compound; case; method; remark; result
gaseous GaMe2(GeH3); name: (germyl)dimethylgallium; G0W0@ωB97X-D3(BJ)//ωB97X-D3(BJ); -; ionisation energy of occupied level 1, counted from the highest, degenerate levels grouped 9.2 eV
gaseous InH(OH); name: hydrido(hydroxo)indium; G0W0@ωB97X-D3(BJ)//ωB97X-D3(BJ); not checked against measurements; "ionisation energy of occupied level 1, counted from the highest, degenerate levels grouped 8.1 eV; ionisation energy of occupied level 2, counted from the highest, degenerate levels grouped 10.8 eV; ionisation energy of occupied level 3, counted from the highest, degenerate levels grouped 10.9 eV; ionisation energy of occupied level 4, counted from the highest, degenerate levels grouped 11.6 eV; ionisation energy of occupied level 5, counted from the highest, degenerate levels grouped 12.5 eV; ionisation energy of occupied level 6, counted from the highest, degenerate levels grouped 13.3 eV"
gaseous GaCl3(NCMe); name: (acetonitrile)trichlorogallium; G0W0@ωB97X-D3(BJ)//ωB97X-D3(BJ); -; ionisation energy of occupied level 1, counted from the highest, degenerate levels grouped 10.9 eV
gaseous HfF2; name: hafnium difluoride; G0W0@ωB97X-D3(BJ)//ωB97X-D3(BJ); "not checked against measurements; the spin-orbit correction may lower a closed shell slightly too much"; "ionisation energy of occupied level 1, counted from the highest, degenerate levels grouped 7.7 eV; ionisation energy of occupied level 2, counted from the highest, degenerate levels grouped 15.2 eV; ionisation energy of occupied level 3, counted from the highest, degenerate levels grouped 15.5 eV; ionisation energy of occupied level 4, counted from the highest, degenerate levels grouped 15.9 eV; ionisation energy of occupied level 5, counted from the highest, degenerate levels grouped 16.5 eV; ionisation energy of occupied level 6, counted from the highest, degenerate levels grouped 35.3 eV"
gaseous Cr(CO)2; name: dicarbonylchromium; G0W0@ωB97X-D3(BJ)//ωB97X-D3(BJ); "not checked against measurements; spin-contaminated"; "ionisation energy of occupied level 1, counted from the highest, degenerate levels grouped 5.6 eV; ionisation energy of occupied level 2, counted from the highest, degenerate levels grouped 7.6 eV; ionisation energy of occupied level 3, counted from the highest, degenerate levels grouped 7.9 eV; ionisation energy of occupied level 4, counted from the highest, degenerate levels grouped 8.3 eV; ionisation energy of occupied level 5, counted from the highest, degenerate levels grouped 8.4 eV; ionisation energy of occupied level 6, counted from the highest, degenerate levels grouped 13.4 eV"
gaseous ZnH(tBu); name: (tert-butyl)hydridozinc; G0W0@ωB97X-D3(BJ)//ωB97X-D3(BJ); -; ionisation energy of occupied level 1, counted from the highest, degenerate levels grouped 8.8 eV
gaseous Ru(CO)3(OH2); name: aquatricarbonylruthenium; G0W0@ωB97X-D3(BJ)//ωB97X-D3(BJ); not checked against measurements; "ionisation energy of occupied level 1, counted from the highest, degenerate levels grouped 7.5 eV; ionisation energy of occupied level 2, counted from the highest, degenerate levels grouped 7.8 eV; ionisation energy of occupied level 3, counted from the highest, degenerate levels grouped 8.4 eV; ionisation energy of occupied level 4, counted from the highest, degenerate levels grouped 9.4 eV; ionisation energy of occupied level 5, counted from the highest, degenerate levels grouped 13.9 eV; ionisation energy of occupied level 6, counted from the highest, degenerate levels grouped 14.3 eV"
gaseous MgH(NEt2); name: (diethylamido)hydridomagnesium; G0W0@ωB97X-D3(BJ)//ωB97X-D3(BJ); -; ionisation energy of occupied level 1, counted from the highest, degenerate levels grouped 7.6 eV
gaseous MoCl2(OMe); name: dichloro(methoxo)molybdenum; G0W0@ωB97X-D3(BJ)//ωB97X-D3(BJ); not checked against measurements; "ionisation energy of occupied level 1, counted from the highest, degenerate levels grouped 8.8 eV; ionisation energy of occupied level 2, counted from the highest, degenerate levels grouped 8.9 eV; ionisation energy of occupied level 3, counted from the highest, degenerate levels grouped 9.3 eV; ionisation energy of occupied level 4, counted from the highest, degenerate levels grouped 11.4 eV; ionisation energy of occupied level 5, counted from the highest, degenerate levels grouped 11.8 eV; ionisation energy of occupied level 6, counted from the highest, degenerate levels grouped 11.9 eV"
gaseous In(OH2); name: aquaindium; G0W0@ωB97X-D3(BJ)//ωB97X-D3(BJ); not checked against measurements; "ionisation energy of occupied level 1, counted from the highest, degenerate levels grouped 4.9 eV; ionisation energy of occupied level 2, counted from the highest, degenerate levels grouped 9.7 eV; ionisation energy of occupied level 3, counted from the highest, degenerate levels grouped 10.5 eV; ionisation energy of occupied level 4, counted from the highest, degenerate levels grouped 13.6 eV; ionisation energy of occupied level 5, counted from the highest, degenerate levels grouped 15.9 eV; ionisation energy of occupied level 6, counted from the highest, degenerate levels grouped 19.9 eV"
gaseous TiBr4; name: titanium tetrabromide; G0W0@ωB97X-D3(BJ)//ωB97X-D3(BJ); not checked against measurements; "ionisation energy of occupied level 1, counted from the highest, degenerate levels grouped 10.8 eV; ionisation energy of occupied level 2, counted from the highest, degenerate levels grouped 11.9 eV; ionisation energy of occupied level 3, counted from the highest, degenerate levels grouped 12.1 eV; ionisation energy of occupied level 4, counted from the highest, degenerate levels grouped 12.4 eV; ionisation energy of occupied level 5, counted from the highest, degenerate levels grouped 13.2 eV; ionisation energy of occupied level 6, counted from the highest, degenerate levels grouped 24.2 eV"
gaseous Sn(OtBu); name: (tert-butoxo)tin; G0W0@ωB97X-D3(BJ)//ωB97X-D3(BJ); not checked against measurements; "ionisation energy of occupied level 1, counted from the highest, degenerate levels grouped 6.5 eV; ionisation energy of occupied level 2, counted from the highest, degenerate levels grouped 9.6 eV; ionisation energy of occupied level 3, counted from the highest, degenerate levels grouped 10.0 eV; ionisation energy of occupied level 4, counted from the highest, degenerate levels grouped 10.0 eV; ionisation energy of occupied level 5, counted from the highest, degenerate levels grouped 11.5 eV; ionisation energy of occupied level 6, counted from the highest, degenerate levels grouped 12.0 eV"
gaseous ReF2; name: rhenium difluoride; G0W0@ωB97X-D3(BJ)//ωB97X-D3(BJ); not checked against measurements; "ionisation energy of occupied level 1, counted from the highest, degenerate levels grouped 9.8 eV; ionisation energy of occupied level 2, counted from the highest, degenerate levels grouped 10.9 eV; ionisation energy of occupied level 3, counted from the highest, degenerate levels grouped 11.8 eV; ionisation energy of occupied level 4, counted from the highest, degenerate levels grouped 13.8 eV; ionisation energy of occupied level 5, counted from the highest, degenerate levels grouped 14.2 eV; ionisation energy of occupied level 6, counted from the highest, degenerate levels grouped 14.3 eV"
gaseous SiMe2I; name: iododimethylsilicon; G0W0@ωB97X-D3(BJ)//ωB97X-D3(BJ); not checked against measurements; "ionisation energy of occupied level 1, counted from the highest, degenerate levels grouped 7.9 eV; ionisation energy of occupied level 2, counted from the highest, degenerate levels grouped 9.6 eV; ionisation energy of occupied level 3, counted from the highest, degenerate levels grouped 9.8 eV; ionisation energy of occupied level 4, counted from the highest, degenerate levels grouped 10.1 eV; ionisation energy of occupied level 5, counted from the highest, degenerate levels grouped 11.1 eV; ionisation energy of occupied level 6, counted from the highest, degenerate levels grouped 11.4 eV"
gaseous TiCpMe2; name: (cyclopentadienyl)dimethyltitanium; G0W0@ωB97X-D3(BJ)//ωB97X-D3(BJ); not checked against measurements; "ionisation energy of occupied level 1, counted from the highest, degenerate levels grouped 7.2 eV; ionisation energy of occupied level 2, counted from the highest, degenerate levels grouped 8.9 eV; ionisation energy of occupied level 3, counted from the highest, degenerate levels grouped 9.3 eV; ionisation energy of occupied level 4, counted from the highest, degenerate levels grouped 9.3 eV; ionisation energy of occupied level 5, counted from the highest, degenerate levels grouped 9.4 eV; ionisation energy of occupied level 6, counted from the highest, degenerate levels grouped 13.1 eV"
gaseous AlMe2(acac); name: (acetylacetonato)dimethylaluminium; G0W0@ωB97X-D3(BJ)//ωB97X-D3(BJ); -; ionisation energy of occupied level 1, counted from the highest, degenerate levels grouped 9.0 eV
gaseous NClBr2; name: dibromochloroamine; G0W0@ωB97X-D3(BJ)//ωB97X-D3(BJ); -; "ionisation energy of occupied level 1, counted from the highest, degenerate levels grouped 10.0 eV; ionisation energy of occupied level 2, counted from the highest, degenerate levels grouped 10.8 eV; ionisation energy of occupied level 3, counted from the highest, degenerate levels grouped 11.2 eV; ionisation energy of occupied level 4, counted from the highest, degenerate levels grouped 11.5 eV; ionisation energy of occupied level 5, counted from the highest, degenerate levels grouped 12.4 eV; ionisation energy of occupied level 6, counted from the highest, degenerate levels grouped 12.5 eV"
gaseous SnMe2(OH); name: hydroxodimethyltin; G0W0@ωB97X-D3(BJ)//ωB97X-D3(BJ); not checked against measurements; "ionisation energy of occupied level 1, counted from the highest, degenerate levels grouped 7.8 eV; ionisation energy of occupied level 2, counted from the highest, degenerate levels grouped 10.0 eV; ionisation energy of occupied level 3, counted from the highest, degenerate levels grouped 10.5 eV; ionisation energy of occupied level 4, counted from the highest, degenerate levels grouped 11.0 eV; ionisation energy of occupied level 5, counted from the highest, degenerate levels grouped 11.3 eV; ionisation energy of occupied level 6, counted from the highest, degenerate levels grouped 11.6 eV"
gaseous Ti(SMe)4; name: tetrakis(methanethiolato)titanium; G0W0@ωB97X-D3(BJ)//ωB97X-D3(BJ); not checked against measurements; "ionisation energy of occupied level 1, counted from the highest, degenerate levels grouped 8.9 eV; ionisation energy of occupied level 2, counted from the highest, degenerate levels grouped 9.4 eV; ionisation energy of occupied level 3, counted from the highest, degenerate levels grouped 10.0 eV; ionisation energy of occupied level 4, counted from the highest, degenerate levels grouped 10.2 eV; ionisation energy of occupied level 5, counted from the highest, degenerate levels grouped 10.3 eV; ionisation energy of occupied level 6, counted from the highest, degenerate levels grouped 12.5 eV"
gaseous C6H6; name: benzene; G0W0@ωB97X-D3(BJ)//ωB97X-D3(BJ); -; "ionisation energy of occupied level 1, counted from the highest, degenerate levels grouped 9.3 eV; ionisation energy of occupied level 2, counted from the highest, degenerate levels grouped 12.4 eV; ionisation energy of occupied level 3, counted from the highest, degenerate levels grouped 12.7 eV; ionisation energy of occupied level 4, counted from the highest, degenerate levels grouped 14.6 eV; ionisation energy of occupied level 5, counted from the highest, degenerate levels grouped 15.1 eV; ionisation energy of occupied level 6, counted from the highest, degenerate levels grouped 15.9 eV"
gaseous AlEt2Cl; name: chlorodiethylaluminium; G0W0@ωB97X-D3(BJ)//ωB97X-D3(BJ); -; ionisation energy of occupied level 1, counted from the highest, degenerate levels grouped 9.8 eV
gaseous MoCl(CO)3; name: tricarbonylchloromolybdenum; G0W0@ωB97X-D3(BJ)//ωB97X-D3(BJ); not checked against measurements; "ionisation energy of occupied level 1, counted from the highest, degenerate levels grouped 8.6 eV; ionisation energy of occupied level 2, counted from the highest, degenerate levels grouped 8.9 eV; ionisation energy of occupied level 3, counted from the highest, degenerate levels grouped 9.0 eV; ionisation energy of occupied level 4, counted from the highest, degenerate levels grouped 9.2 eV; ionisation energy of occupied level 5, counted from the highest, degenerate levels grouped 11.7 eV; ionisation energy of occupied level 6, counted from the highest, degenerate levels grouped 11.9 eV"
gaseous RhCp2; name: bis(cyclopentadienyl)rhodium; G0W0@ωB97X-D3(BJ)//ωB97X-D3(BJ); not checked against measurements; "ionisation energy of occupied level 1, counted from the highest, degenerate levels grouped 5.0 eV; ionisation energy of occupied level 2, counted from the highest, degenerate levels grouped 7.8 eV; ionisation energy of occupied level 3, counted from the highest, degenerate levels grouped 8.2 eV; ionisation energy of occupied level 4, counted from the highest, degenerate levels grouped 8.5 eV; ionisation energy of occupied level 5, counted from the highest, degenerate levels grouped 8.6 eV; ionisation energy of occupied level 6, counted from the highest, degenerate levels grouped 8.9 eV"
gaseous Sb(CF3)2; name: bis(trifluoromethyl)antimony; G0W0@ωB97X-D3(BJ)//ωB97X-D3(BJ); not checked against measurements; "ionisation energy of occupied level 1, counted from the highest, degenerate levels grouped 9.6 eV; ionisation energy of occupied level 2, counted from the highest, degenerate levels grouped 11.0 eV; ionisation energy of occupied level 3, counted from the highest, degenerate levels grouped 11.3 eV; ionisation energy of occupied level 4, counted from the highest, degenerate levels grouped 12.0 eV; ionisation energy of occupied level 5, counted from the highest, degenerate levels grouped 15.3 eV; ionisation energy of occupied level 6, counted from the highest, degenerate levels grouped 15.9 eV"
gaseous Ru(allyl)(CO); name: (allyl)(carbonyl)ruthenium; G0W0@ωB97X-D3(BJ)//ωB97X-D3(BJ); not checked against measurements; "ionisation energy of occupied level 1, counted from the highest, degenerate levels grouped 7.6 eV; ionisation energy of occupied level 2, counted from the highest, degenerate levels grouped 8.0 eV; ionisation energy of occupied level 3, counted from the highest, degenerate levels grouped 8.1 eV; ionisation energy of occupied level 4, counted from the highest, degenerate levels grouped 8.2 eV; ionisation energy of occupied level 5, counted from the highest, degenerate levels grouped 8.3 eV; ionisation energy of occupied level 6, counted from the highest, degenerate levels grouped 8.5 eV"
gaseous [InF3]2; name: indium trifluoride dimer; G0W0@ωB97X-D3(BJ)//ωB97X-D3(BJ); -; ionisation energy of occupied level 1, counted from the highest, degenerate levels grouped 14.6 eV
gaseous SiCl(OSiH3); name: chloro(siloxo)silicon; G0W0@ωB97X-D3(BJ)//ωB97X-D3(BJ); -; "ionisation energy of occupied level 1, counted from the highest, degenerate levels grouped 10.0 eV; ionisation energy of occupied level 2, counted from the highest, degenerate levels grouped 11.9 eV; ionisation energy of occupied level 3, counted from the highest, degenerate levels grouped 12.1 eV; ionisation energy of occupied level 4, counted from the highest, degenerate levels grouped 12.4 eV; ionisation energy of occupied level 5, counted from the highest, degenerate levels grouped 12.4 eV; ionisation energy of occupied level 6, counted from the highest, degenerate levels grouped 14.3 eV"
gaseous Ge(SiMe3)Cl3; name: trichloro(trimethylsilyl)germane; G0W0@ωB97X-D3(BJ)//ωB97X-D3(BJ); -; "ionisation energy of occupied level 1, counted from the highest, degenerate levels grouped 10.2 eV; ionisation energy of occupied level 2, counted from the highest, degenerate levels grouped 11.5 eV; ionisation energy of occupied level 3, counted from the highest, degenerate levels grouped 11.8 eV; ionisation energy of occupied level 4, counted from the highest, degenerate levels grouped 12.1 eV; ionisation energy of occupied level 5, counted from the highest, degenerate levels grouped 12.8 eV; ionisation energy of occupied level 6, counted from the highest, degenerate levels grouped 13.7 eV"
gaseous benzotriazole; -; G0W0@ωB97X-D3(BJ)//ωB97X-D3(BJ); -; "ionisation energy of occupied level 1, counted from the highest, degenerate levels grouped 9.0 eV; ionisation energy of occupied level 2, counted from the highest, degenerate levels grouped 9.3 eV; ionisation energy of occupied level 3, counted from the highest, degenerate levels grouped 10.3 eV; ionisation energy of occupied level 4, counted from the highest, degenerate levels grouped 11.5 eV; ionisation energy of occupied level 5, counted from the highest, degenerate levels grouped 12.2 eV; ionisation energy of occupied level 6, counted from the highest, degenerate levels grouped 12.6 eV"
gaseous RuCpCl(CO); name: carbonylchloro(cyclopentadienyl)ruthenium; G0W0@ωB97X-D3(BJ)//ωB97X-D3(BJ); not checked against measurements; "ionisation energy of occupied level 1, counted from the highest, degenerate levels grouped 8.3 eV; ionisation energy of occupied level 2, counted from the highest, degenerate levels grouped 8.6 eV; ionisation energy of occupied level 3, counted from the highest, degenerate levels grouped 8.8 eV; ionisation energy of occupied level 4, counted from the highest, degenerate levels grouped 10.3 eV; ionisation energy of occupied level 5, counted from the highest, degenerate levels grouped 10.4 eV; ionisation energy of occupied level 6, counted from the highest, degenerate levels grouped 10.9 eV"
gaseous IrMeCl3; name: trichloro(methyl)iridium; G0W0@ωB97X-D3(BJ)//ωB97X-D3(BJ); not checked against measurements; "ionisation energy of occupied level 1, counted from the highest, degenerate levels grouped 9.4 eV; ionisation energy of occupied level 2, counted from the highest, degenerate levels grouped 9.8 eV; ionisation energy of occupied level 3, counted from the highest, degenerate levels grouped 10.1 eV; ionisation energy of occupied level 4, counted from the highest, degenerate levels grouped 11.3 eV; ionisation energy of occupied level 5, counted from the highest, degenerate levels grouped 11.6 eV; ionisation energy of occupied level 6, counted from the highest, degenerate levels grouped 12.0 eV"
gaseous Pt(PMe3); name: (trimethylphosphine)platinum; G0W0@ωB97X-D3(BJ)//ωB97X-D3(BJ); not checked against measurements; "ionisation energy of occupied level 1, counted from the highest, degenerate levels grouped 7.1 eV; ionisation energy of occupied level 2, counted from the highest, degenerate levels grouped 7.2 eV; ionisation energy of occupied level 3, counted from the highest, degenerate levels grouped 8.2 eV; ionisation energy of occupied level 4, counted from the highest, degenerate levels grouped 11.5 eV; ionisation energy of occupied level 5, counted from the highest, degenerate levels grouped 12.2 eV; ionisation energy of occupied level 6, counted from the highest, degenerate levels grouped 13.9 eV"